Calculated properties

1. BiMg3Sb (P2_1/m): r2SCAN shifted to the HSE06 gap+SOC static refractive index n(0) 3.28, ion-clamped dielectric constant 10.7, index of refraction n for 589 nm light 4.02, birefringence in the long-wavelength limit 0.093, Δn(589 nm) 0.203, photon energy hν at the 1 per micron onset of direct absorption 1.13 eV
2. HfBaS3 (R-3): HSE calculated min. direct gap 3.53 eV, calculated band gap in the presence of spin-orbit coupling 3.45 eV, calculated minimum direct band gap with spin-orbit coupling 3.51 eV
3. Sr2SeAt2 (P-3m1): r2SCAN shifted to the HSE06 gap+SOC photon energy hν at the 1 per micron onset of direct absorption 3.04 eV, calculated absorption onset relative to the band gap 0.42 eV, photon energy hν at the 10 per micron onset of direct absorption 3.37 eV, 589 nm absorption coefficient due to k-conserving transitions 0.00 per μm, photovoltaic efficiency limit of a 0.5 μm film from direct optical transitions 3.8 %
4. VYRbCl6 (P-31c): r2SCAN+U+rVV10 depth of the opposite-spin VBM below the overall VBM 2.44 eV, opposite-spin conduction band edge above the CBM 0.01 eV
5. Ca3Pt4Ga2 (C2/m): r²SCAN average volume per atom 21 Å³/atom
6. Eu3SbBr3 (Pm-3m): r2SCAN+rVV10 magnitude of m_s(Eu) with SOC 6.86 Bohr magnetons, total spin magnetic moment with spin-orbit coupling 20.94 μB per formula unit
7. GaCrSc2C (P4/mmm): r²SCAN average partial charge on scandium by Bader partitioning 1.58 e, average partial charge on chromium by Bader partitioning 0.57 e, average partial charge on gallium by Bader partitioning -1.58 e, average partial charge on carbon by Bader partitioning -2.14 e
8. AcNaCl4 (I4_1/amd): r2SCAN+rVV10 formation energy -2.6 eV/atom
9. PdNiF6 (R-3): HSE calculated min. direct gap 3.44 eV
10. Mg4ScY3 (P4/mmm): r²SCAN magnetization M 0.0 μB per atom
11. NiRh2Pt (I-4m2): r²SCAN magnitude of m_s(Ni) with SOC 0.93 Bohr magnetons, magnitude of m_s(Rh) with SOC 0.36 Bohr magnetons, magnitude of m_s(Pt) with SOC 0.16 Bohr magnetons, total spin magnetic moment with spin-orbit coupling 1.70 μB per formula unit
12. CaInP2O8 (C2/m): r²SCAN magnetization M 0.1 μB per atom
13. (H3O)SO3Cl (Pnma): r2SCAN+rVV10 conduction-band effective mass along c 1.1 m_0, m_e* along b 1.9 m_0, m_e*[100] 2.8 m_0
14. Fe16U6Si7C (Fm-3m): r²SCAN shortest Fe–Si distance 2.44 Å, shortest U–C distance 2.51 Å, distance between nearest iron atoms 2.54 Å
15. AgCu10La (Pmmm): r²SCAN unscreened Drude plasma energy 4.16 eV, lowest bare plasma energy over all polarisations 3.49 eV, lowest plasmon energy 8.08 eV, plasmonic FOM (−Re ε/Im ε) at 633 nm 0.65, solar absorptance at zero transmittance 32 %, daylight transmission at 10 nm thickness 31 %
16. Zr2MgK2Se6 (C2/m): r2SCAN+rVV10 magnitude of e²qQ/h at the Mg site 0.733 MHz, Mg NQR frequency ν_NQR (highest line) 0.216 MHz, V_zz(Zr) -0.83 ×10²¹ V/m², Zr quadrupolar asymmetry parameter η_Q 0.35, magnitude of e²qQ/h at the Zr site 3.52 MHz, Zr NQR frequency ν_NQR (highest line) 1.03 MHz
17. C14H10Br2Cu2N4 (P2_1/c): r2SCAN+rVV10 effective mass of electrons in the layer plane 2.6 m_0, density-of-states mass of conduction electrons 3.9 m_0, 300 K effective density of conduction-band states N_C 1.9e+20 cm⁻³, ΔE to next CB 0.00 eV, m_h* 17 m_0, in-plane hole mass 14 m_0
18. CuBiO2 (P6_3/mmc): r²SCAN formation energy -0.9 eV/atom
19. GdRbS2 (R-3m): r2SCAN+rVV10 Pugh's ductility index (B/G) 1.63, longitudinal wave velocity 4.31 km/s, transverse elastic wave velocity v_t 2.51 km/s, mean sound speed 2.78 km/s, Debye temperature 274 K, theoretical minimum κ_L 0.57 W/(m·K)
20. PbPdH2F8 (C2/m): r2SCAN+rVV10 Pb 6s PDOS per atom integrated over occupied states 1.9, occupied Pb 6s band centre relative to the VBM -5.14 eV, Pb 6p PDOS per atom integrated over occupied states 0.6, occupied Pb 6p band centre relative to the VBM -3.82 eV, Pd 4d PDOS per atom integrated over occupied states 7.6, occupied Pd 4d band centre relative to the VBM -3.69 eV
21. Au2SiS3 (Pnnm): r2SCAN+rVV10 calculated min. direct gap 1.45 eV, calculated band gap in the presence of spin-orbit coupling 1.33 eV
22. Al2Cu2Sr3 (Pbcm): r²SCAN formation energy -0.1 eV/atom
23. LiB2PO6 (C2/c): r2SCAN shifted to the HSE06 gap photon energy hν at the 1 per micron onset of direct absorption 10.04 eV, calculated absorption onset relative to the band gap 1.15 eV, photon energy hν at the 10 per micron onset of direct absorption 10.41 eV, 589 nm absorption coefficient due to k-conserving transitions 0.00 per μm, photovoltaic efficiency limit of a 0.5 μm film from direct optical transitions 0.0 %
24. Sn2ZrSc (P2/c): r²SCAN Sn 5p PDOS per atom integrated over occupied states 3.0, occupied Sn 5p band center relative to the Fermi level -2.84 eV